Computed values

formula	space group	case	functional	result
RbLiPbF6	P312	on the lattice of RbLiGeF6	G0W0+BSE	binding energy of the lowest zero-momentum exciton 2.752 eV; excitation energy of the lowest-lying bright excitonic state 4.918 eV; n(589 nm) with excitonic effects 1.513
monoclinic C6HCl2N3O6	#5	under 1.5 GPa	G0W0+BSE	binding energy of the lowest zero-momentum exciton 3.217 eV; excitation energy of the lowest-lying bright excitonic state 4.044 eV
monoclinic C2H8FN4O4P	#9	-	HSE06+BSE	binding energy of the lowest zero-momentum exciton 3.016 eV; excitation energy of the lowest-lying bright excitonic state 4.800 eV; n(589 nm) with excitonic effects 1.696
monoclinic C4H8N2O4	#12	sheared by +3.6% between the [100] and [010] axes	HSE06+BSE	binding energy of the lowest zero-momentum exciton 2.840 eV; excitation energy of the lowest-lying bright excitonic state 3.513 eV
triclinic CH8N4O4Te	#2	-	HSE06+BSE	binding energy of the lowest zero-momentum exciton 2.029 eV; excitation energy of the lowest-lying bright excitonic state 3.368 eV
tetragonal Sn2TiPbO6	#99	-	G0W0+BSE	binding energy of the lowest zero-momentum exciton 0.332 eV; n(589 nm) with excitonic effects 2.565
monoclinic C6H14N2	#14	+2.25% isotropic strain within the (001) plane	HSE06+BSE	binding energy of the lowest zero-momentum exciton 1.304 eV; excitation energy of the lowest-lying bright excitonic state 4.506 eV; n(589 nm) with excitonic effects 1.724
alpha-CF4	C2/c	-	HSE06+BSE	binding energy of the lowest zero-momentum exciton 3.543 eV; excitation energy of the lowest-lying bright excitonic state 9.520 eV; n(589 nm) with excitonic effects 1.326